Calculated properties

t-HfO₂ (001) slab in vacuum (P42/nmc, 8 cation layers), indexed on a 3.6 × 3.6 × 5.2 Å cell, with 2 H2O taken up on each face per 25 Å² cell / r2SCAN+rVV10 (remark: not checked against measurements; it may have no barrier to the lower form; only metastable) / mean surface M–(μ_4-O) bond distance: 2.20 Å / average Bader charge of surface O_4c: -1.33 e / mean d(M–OH) for surface OH bonded to 2 cations: 2.20 Å / average Bader charge per surface OH group with 2 cation neighbors: -0.68 e